Simulation summary

HSE06 on r²SCAN+rVV10 geometries predicts that monoclinic (P21/c) Hf0.5Zr0.5O2 with La on 12.5% of the cation sites and compensating vacancies on 3.12% of the O sites (stress-free, one quasi-random Hf14Zr14La4O62 cell) (remark: not checked against measurements) has a calculated E_gap (counting any defect levels) of 5.16 eV.

r²SCAN+rVV10 predicts that the reaction Mo(NtBu)2(NMe2)2 → Mo(NtBu)2(NMe2)* + NMe2* (Mo(NtBu)2(NMe2)2 = bis(tert-butylimido)bis(dimethylamido)molybdenum) at a full inhibitor layer of ethanol (bound by EtOH → C2H5O* + ½ H2; 5.9 per nm²), less one molecule per cell, on bare Mo(110) (1.54 nm² cell) (remark: not checked against measurements; a lower path may exist; from a constrained structure, not a true saddle; the inhibitors move aside, over an unknown barrier; the reference layer relaxed to a lower form) has a transition-state level, with the zero of energy at the separated reactants of 1.51 eV, a surface reaction barrier starting from the adsorbed state of 2.28 eV and a transition-state destabilization by the inhibitor (positive if raised), inhibited minus uninhibited surface at their respective best sites of 6.17 eV.

DFT (r2SCAN) predicts that an In atom (with a share of the trapped electrons; neighbours O at 2.07, 2.20, 2.33 and 2.39 Å; nearest metal In at 2.76 Å; 3.21 Å from the defect) at interstitial H (charge -1; as a hydroxyl; nearest metals In at 2.5 Å, In at 2.5 Å, In at 2.8 Å, Zn at 2.8 Å and In at 3.0 Å) in amorphous InGaZnO4 (cooled at 270 K/ps) (remark: a learned potential made the glass; metals trap two of the electrons, and in HSE06 such forms are almost never as stable as charge +1) has a change in s-orbital occupation in the atomic sphere relative to the same atom in the defect-free structure of 0.16.

RPBE//rev-vdW-DF2 gives *SiCl(CH3)3 → *Si(CH3)3 + *Cl over Ir(111) (remark: the reactant is unbound in this method, so this means little) an activation barrier relative to the adsorbed reactant of 1.08 eV.

rev-vdW-DF2//r²SCAN+rVV10 predicts that atomic O on the (0001) face of β-Si3N4 with 6.0 NH2 and 6.0 NH per nm² (coverage 0.67 per nm², reacted: NOH2 (with NH2 from the surface, on Si)) (remark: not checked against measurements; other products may be lower) has an energy of reactive adsorption from the gas phase, negative for exothermic adsorption of -3.46 eV.

r²SCAN+rVV10 gives an inhibitor layer of methanesulfonic acid (bound by MeSO3H → CH3SO3* + ½ H2) on clean (100) surface of TiN (surface cell area 1.78 nm², 0.6 molecules nm⁻²) a covered area fraction (van der Waals spheres) of 0.12, a diameter of the largest pinhole in the layer of 13.2 Å and a mean h_top of the molecules, measured from the surface of 4.8 Å.

DFT (r2SCAN) predicts that an In atom (bonded to 6 O; 3.16 Å from the defect) at interstitial H (charge +1; as a hydroxyl; nearest metals Ga at 2.4 Å, In at 2.6 Å, Ga at 2.9 Å, In at 3.0 Å and In at 3.2 Å) in amorphous ternary oxide containing indium and gallium in a mole ratio of 1 to 1 (remark: not checked against measurements; a learned potential made the glass; without the cell's charged background, about 0.2 eV higher per unit of positive charge; with the core hole its sign may differ) has a ΔE_B(In 1s, initial state) with respect to the pristine-film In average of 0.54 eV and an In 1s BE shift (initial state only, same atom, defective minus pristine) of 0.39 eV.

RPBE + harmonic transition-state theory on rescaled rev-vdW-DF2 geometries and vibrations predicts that inward migration of atomic boron at the (111) surface of rhodium (B at 1.8 at./nm², from its strongest binding site on the surface to its strongest within 2.15 Å below it) (remark: not checked against measurements) has a log10 of the rate coefficient in 1/s at 200 °C of 1.3, a log10 of the rate coefficient in 1/s at 300 °C of 3.3 and a log10 of the rate coefficient in 1/s at 400 °C of 4.7.

r²SCAN+rVV10 gives the reaction Si-OH + NH3 → Si-NH2 + H2O of one molecule with one Si-OH bond in a-SiO2 with OH:Si = 1:6 (Si36O75H6 cell) (at one 1.61 Å bond picked as typical, with the attacked Si bonded to 4 O, and the leaving O to 1 H and 1 Si at an angle of 119° to the bond, before the molecule comes) (remark: the glass is a bond-switching model) an attacked-Si Bader charge of 3.26 e and a net Bader charge on the departing O of -1.46 e.

ωB97M-V//ωB97X-D3(BJ) predicts that gaseous GaCl2(NEtMe) (name: dichloro(ethylmethylamido)gallium) has a Ga 4s character of the excess-electron orbital in the relaxed anion of 32 %, a Ga 4p character of the excess-electron orbital in the relaxed anion of 24 %, a Cl 3p character of the excess-electron orbital in the relaxed anion of 18 %, a N 2p character of the excess-electron orbital in the relaxed anion of 14 %, a proportion of the added electron's orbital lying outside the occupied shells of the free atoms at the optimized anion geometry of 7 % and an RMS radius of the excess-electron orbital in the relaxed anion of 2.1 Å.

DD-PBE0 predicts that amorphous indium zinc oxide (1:2 In:Zn) with one O replaced by F (mean over sites, E_F = E_CBM, vs. ½F2 and ½O2) (remark: a learned potential made the glass; not checked against measurements; the sites that gave a value needn't be typical; some sites trap no further electrons; some of its traps are shallow in r2SCAN, and may ionise in a larger cell) has a formation energy in charge state -1 of 0.36 eV.

hybrid DFT (HSE06) gives O vacancy in amorphous In–Ga–O with a cation ratio In:Ga of 1:5 (realization no. 4 of the 180-atom cell) (remark: a learned potential made the glass; not checked against measurements; the RPA puts such levels lower in energy; corrected for the glass's own relaxation) a defect level +2/0 below E_C (positive = below the CBM), with each charge state at its minimum-energy site of 0.18 eV.

r²SCAN+rVV10 predicts that the reaction O-H* + Ru(tmm)(CO)3 → O-Ru(CO)3(tmm·H)* (Ru(tmm)(CO)3 = tricarbonyl(trimethylenemethane)ruthenium) at a full inhibitor layer of butyltrihydroxysilane (bound by Si(nBu)(OH)3 → SiC4H11O3* + H*; 2.8 per nm²), less one molecule per cell, on methylated a-SiO2 representing SiOCH, with surface densities of 2.8 nm⁻² for Si-CH3 and 1.4 nm⁻² for OH (surface cell area 1.45 nm²) (remark: a surface atom is drawn up, over an unknown barrier; an unconfirmed saddle; one patch of a glass that a learned potential made; the slab may have a lower form) has a d_TS(H–C), reacting atoms of 1.91 Å, a d_TS(Ru–O), reacting atoms of 2.76 Å, a d_TS(O–H), reacting atoms of 0.98 Å and a d_TS(Ru–C), reacting atoms of 3.12 Å.

hybrid DFT (HSE06) predicts that a H_i-H_i pair in wurtzite AlN in P6_3mc (charge -1, spin 1/2, about C3v symmetry, nucleus: Al with 4 N at 1.84 to 1.91 Å, 3.97 Å from the atom with the most spin, mean of 3 alike) (remark: this charge is never the stable one) has a ²⁷Al C_Q of 2.81 MHz, a η_Q of 0.85, a spin density integrated over the atom's Voronoi cell of 0.015 electrons, a spin-up minus spin-down s occupation in the atom's PAW sphere of 0.005 electrons, a local p-channel spin population (PAW-sphere projection) of 0.009 electrons and a N_d↑ − N_d↓ in the atom's PAW sphere of 0.002 electrons.

DFT (r2SCAN) gives an O atom (bonded to 1 In, 2 Ga and 1 Zn; to 2 In and 2 Ga without the defect; 3.77 Å from the defect) at interstitial H (charge -1; as a hydroxyl; nearest metals Ga at 2.4 Å, Zn at 2.6 Å, Zn at 2.8 Å, In at 2.9 Å and Ga at 3.0 Å) in amorphous 4:2:3 indium-gallium-zinc oxide (remark: not checked against measurements; a learned potential made the glass; metals trap two of the electrons, and in HSE06 such forms are almost never as stable as charge +1; without the cell's charged background, about 0.2 eV higher per unit of positive charge; with the core hole its sign may differ) a ΔE_B(O 1s, initial state) with respect to the pristine-film O average of -0.05 eV and an O 1s BE shift (initial state only, same atom, defective minus pristine) of -0.42 eV.

r²SCAN+rVV10 predicts that one Kr atom in Si28B6P4O75 model of BPSG with three B and two P for every 14 Si (most stable site in a single supercell, center 3.09 Å from the nearest unperturbed host atom, shortest guest–host distance d(Kr–O) = 3.23 Å, static) (remark: the glass is a bond-switching model) has a net Bader charge of the krypton atom of 0.02 e, a max. atomic displ. (host atoms) of 0.13 Å and a strain energy of the glass network of 0.01 eV.

transition-state theory on optB88-vdW//r²SCAN+rVV10 predicts that the reaction O-H* + MoCl5 → O-MoCl4* + HCl at a full inhibitor layer of ethanol (bound by EtOH + OH* → C2H5O* + H2O; 4.7 per nm²), less one molecule per cell, on OH-terminated amorphous Ta2O5 (4.7 OH nm⁻²) (in-plane cell area 1.27 nm², pressure of the gas 10 Pa) (remark: not checked against measurements; a surface atom is drawn up, over an unknown barrier; from a constrained structure, not a true saddle; one patch of a glass that a learned potential made; the slab has a lower form; the top may be a constrained point on the way into the layer; with estimated vibrations) has a base-10 logarithm of the per-site net rate in s⁻¹ at 250 °C, assuming no competing reactions of 1.5, a base-10 logarithm of the per-site net rate in s⁻¹ at 400 °C, assuming no competing reactions of 1.2 and a base-10 logarithm of the per-site net rate in s⁻¹ at 550 °C, assuming no competing reactions of 1.0.

r²SCAN+rVV10 predicts that the (010) surface of non-polar orthorhombic (Pbcn) HfO2 (bare, lowest termination found) (remark: not checked against measurements) has a surface energy of 1.74 J/m².

DFT (LDA) predicts that La-substituted wurtzite Al0.67Sc0.33N (2.08% cation-site substitution) (zero stress, one Al31Sc16LaN48 special quasirandom structure (SQS)) has a static k value perpendicular to the c-axis at fixed strain of 10.30 and a κ_33 (static, fixed strain) of 14.32.

DFT-PBEsol gives the band of the Ge-H stretch of GeH bonded to two Ge and two Si (one mode per cell) at the reacting site after the step GeH3* → GeH* + H2(g) (at two bonded surface atoms (Ge-GeH3 and Ge-H)) on otherwise H-covered Si(110) (1.3 nm² cell) (remark: not checked against measurements; the product may have lower forms) an I_IR per cell (E ⊥ surface) of 3.6 km/mol.

HSE06 + Boltzmann transport with a constant mean free path predicts that Ni3Te2 in P2_1/m (structure optimized with r2SCAN, axes chosen so that c > a > b) (remark: the same calculation in r2SCAN missed its lab check) has an effective carrier density derived from the magnitude of the averaged Hall coefficient at 295 K of 4.78 ×10²² cm⁻³ and a 295 K Hall mobility per nm of MFP of 0.780 cm² V⁻¹ s⁻¹.

HSE06 ΔSCF on r²SCAN+rVV10 geometries gives a Si atom (bonded to 3 Cl and Si, and to O of the surface) of intact adsorbed Si2Cl6 on bare MgO (100) substrate (surface concentration Γ = 0.71 nm⁻²) (remark: not checked against measurements; a bond of the surface opens) a ΔBE(Si 2p3/2) vs. Si bonded to 3 Cl and Si in Si2Cl6(g) of -2.06 eV.

r²SCAN-D4//ωB97X-D3(BJ) gives dissociative ionization of gaseous WF2Cl into WF2 + Cl⁺ + 2 e⁻ by electron impact (remark: not checked against measurements; a ground state's spin is unsure) a thermochemical threshold E_th(0 K) of 17.48 eV.

hybrid DFT (HSE06) gives Y on Ti's site in anatase TiO2 in I41/amd (in its lowest form at each charge) (remark: not checked against measurements) a charge-state -1 relaxation volume, Fermi level pinned to the valence band edge of 15.5 Å^3, a V_rel (q = -1, E_F = CBM) of 15.7 Å^3, a dE_f/dε_∥ ((001) biaxial strain, tension positive, charge state -1, E_F = E_VBM) of -178 meV/% and a linear coefficient of E_f(ε) for uniaxial stress in the [100] direction, ε > 0 in tension, charge state -1, ε_F at the VBM of -71 meV/%.

r²SCAN+rVV10//rev-vdW-DF2 gives H2O on Al/Co-terminated CoAl(110) (remark: the same calculation in rev-vdW-DF2 missed its lab check; the slab's lower magnetic state isn't used) an adsorption energy (negative values indicate binding) of -0.48 eV.

DFT (r2SCAN) gives a freestanding 0.41 nm thick membrane with (010) surface orientation, made of TiSi2 in Fddd (6-atomic-layer slab, Si termination on both sides, each truncated 0.72 Å above the underlying Ti layer, axes chosen so that a < b < c) (remark: partly reconstructed from the ideal cut) an electronic density of states at the Fermi energy, N(E_F) of 0.363 states/(eV atom).

PBEsol + harmonic transition-state theory on rescaled r²SCAN geometries and vibrations gives N migration by the interstitial mechanism in Ru in P63/mmc (in the fastest direction, along [001], under 1 bar each of NH3 and H2, as if the solution stayed dilute and no compound formed) (remark: the same calculation in r2SCAN missed its lab check on diffusivities) a log10 P (permeability in atoms/m/s, T = 100 °C) of -24.8, a log10 P (permeability in atoms/m/s, T = 400 °C) of -3.2 and a log10 P (permeability in atoms/m/s, T = 800 °C) of 7.0.

r²SCAN+rVV10 predicts that the reaction [C6H5N]H* + HfCp2Cl2 → [C6H5N]Hf(C5H5)2Cl* + HCl (HfCp2Cl2 = dichlorobis(cyclopentadienyl)hafnium) at a full inhibitor layer of aniline (bound by aniline → C6H6N* + ½ H2; 2.0 per nm²) on bare W(110) (1.48 nm² cell) (remark: not checked against measurements) has an energy change of reaction from isolated reactants to adsorbed products of -0.17 eV and a ΔE, separated reactants → separated products of 0.16 eV.

scalar-relativistic CCSD(T) gives the H–Ba pair (neutral atoms, isolated) (state: lowest found, energy reference: free atoms) (remark: not checked against measurements) a pair potential V(r) at r = 1.5 Å of 0.909 eV, a pair potential V(r) at r = 1.6 Å of -0.062 eV and a pair potential V(r) at r = 1.8 Å of -1.264 eV.

DFT (r2SCAN) gives an O atom (bonded to 1 Ga and 3 Zn at 1.83 to 2.14 Å) in amorphous 5:1:6 indium-gallium-zinc oxide (melt-quench model no. 1, without defects) (remark: such values missed their lab check; a learned potential made the glass) a ¹⁷O quadrupole coupling constant (C_Q) of -2.70 MHz and an asymmetry parameter η of the electric field gradient tensor of 0.70.

harmonic transition-state theory on r²SCAN+rVV10//rev-vdW-DF2 predicts that H abstraction from SiH3N(C(CH3)(NCH3))(CH3)* by the Si-terminated NiSi2(111) surface to give SiH2N(C(CH3)(NCH3))(CH3)* and H* (remark: the same calculation in rev-vdW-DF2 missed its lab check on barriers; it probably has a faster way to split) has a log10 of the rate constant of the forward reaction in s⁻¹ at 200 °C of 12.0, a log10 of the rate constant of the forward reaction in s⁻¹ at 300 °C of 12.1, a log10 of the rate constant of the forward reaction in s⁻¹ at 400 °C of 12.2, a base-10 logarithm of the per-site reverse rate constant in s⁻¹ at 300 °C and unit coverages of 3.4 and a log10 of the reaction probability per gas-surface collision at 300 °C of 0.0.

r²SCAN-D4//ωB97X-D3(BJ) predicts that gaseous CoF3⁺ (sextet, cation of: cobalt trifluoride) (remark: a ground state's spin is unsure) has an electronic energy gap (quartet minus sextet) of 0.00 eV.